* monoclinic HfO2(010) between Mo(110) electrodes with 5.6 more O per nm², Hf atom (bonded to 6 O at 2.04 to 2.23 Å; 2.1 Å from the defect's centre; 3.2 Å into the monoclinic HfO2(010) from the electrode's outer plane) at an O vacancy (4.4 Å into the monoclinic HfO2(010) from the electrode's outer plane) in a stack: PBEsol ΔSCF on r2SCAN geometries (remark: atoms' shifts narrowly missed their lab check; one small model of the interface; the oxide's binding energies are probably too high) ΔBE (Hf 4f, Fermi-referenced solid minus vacuum-referenced HfF4 gas) -9.29 eV